Formula & Symmetry & Method & Result \\
\hline
AgINi$_{2}$O$_{6}$ & R3 & hybrid DFT (HSE06) & size of the largest magnetic moment inside any nickel atomic sphere 1.72 Bohr magnetons \\
FeMnTlCl$_5$ & P$\bar{1}$, #2 & hybrid DFT (HSE06) & size of the largest magnetic moment inside any manganese atomic sphere 4.47 Bohr magnetons; size of the largest magnetic moment inside any iron atomic sphere 3.49 Bohr magnetons \\
CuMnO$_{7}$P$_{2}$ & C2 & hybrid DFT (HSE06) & size of the largest magnetic moment inside any manganese atomic sphere 4.15 Bohr magnetons; size of the largest magnetic moment inside any copper atomic sphere 0.80 Bohr magnetons \\
CaF$_{11}$Pd$_{2}$ & I4/mcm & hybrid DFT (HSE06) & size of the largest magnetic moment inside any palladium atomic sphere 0.19 Bohr magnetons; size of the largest magnetic moment inside any fluorine atomic sphere 0.12 Bohr magnetons \\
spinel Ni$_{3}$S$_{4}$ & - & hybrid DFT (HSE06) & size of the largest magnetic moment inside any nickel atomic sphere 1.31 Bohr magnetons; size of the largest magnetic moment inside any sulfur atomic sphere 0.13 Bohr magnetons \\
Cl$_{2}$Cr$_{3}$F$_{6}$K$_{2}$ & P2$_{1}$/c & hybrid DFT (HSE06) & size of the largest magnetic moment inside any chromium atomic sphere 3.11 Bohr magnetons \\
CuF$_{4}$Zn & C2/c & hybrid DFT (HSE06) & size of the largest magnetic moment inside any copper atomic sphere 0.82 Bohr magnetons \\
Ag$_{2}$Ca$_{2}$F$_{7}$ & C2/m & hybrid DFT (HSE06) & size of the largest magnetic moment inside any silver atomic sphere 0.34 Bohr magnetons \\